First-principles data

WC run on GaRu3 [Fm-3m, #225] finished: near-Fermi-level density of states (DOS, window half-width ≈ 0.2 eV) = 0.910 states/eV per atom, mean Fermi velocity ⟨vF⟩ = 2.301 10⁵ m/s, spin polarization near the Fermi level = -14.80 %, largest local magnetic moment (spin contribution) = 0.910 μB
r²SCAN-L run on 1T-titanium ditelluride [P-3m1, #164], under +4.5% shear between [1-100] and [0001] finished: near-Fermi-level density of states (DOS, window half-width ≈ 0.2 eV) = 0.461 states/eV per atom, mean Fermi velocity ⟨vF⟩ = 3.678 10⁵ m/s
r²SCAN-L run on Ge2Mo6P [P-62m, #189] finished: near-Fermi-level density of states (DOS, window half-width ≈ 0.2 eV) = 0.778 states/eV per atom
rSCAN run on Pt2Zr3 [P-3m1, #164] finished: near-Fermi-level density of states (DOS, window half-width ≈ 0.2 eV) = 0.972 states/eV per atom
SCAN+rVV10 run on Ba2CdIn [Fm-3m, #225] finished: near-Fermi-level density of states (DOS, window half-width ≈ 0.2 eV) = 0.777 states/eV per atom, mean Fermi velocity ⟨vF⟩ = 4.727 10⁵ m/s
LDA run on VZn2Ga [P4/mmm] finished: near-Fermi-level density of states (DOS, window half-width ≈ 0.2 eV) = 0.314 states/eV per atom, mean Fermi velocity ⟨vF⟩ = 4.616 10⁵ m/s
r²SCAN+rVV10 run on FePb [P6/mmm] finished: near-Fermi-level density of states (DOS, window half-width ≈ 0.2 eV) = 0.561 states/eV per atom, spin polarization near the Fermi level = -24.83 %, largest local magnetic moment (spin contribution) = 2.834 μB
vdW-DF-cx run on BaPtZn [P6_3/mmc, #194], uniaxial strain ∥ [11-20]: +2%, transverse dimensions constant finished: near-Fermi-level density of states (DOS, window half-width ≈ 0.2 eV) = 0.432 states/eV per atom